Computed values

Compound & Symmetry & Case & Method & Remark & Relaxed work of separation (both faces together) [J/m²] \\
\hline
Mo & No. 229 & cleavage along a (100) plane doped with Sc at Mo sites, 1 Sc per 4 primitive in-plane unit cells (planar density 2.52 × 10¹⁴ cm⁻²), electrically neutral cell, fracture plane between layers initially 1.58 Å apart & RPBE on rescaled r2SCAN geometries & not checked against measurements; may be of another magnetic state & 5.36 \\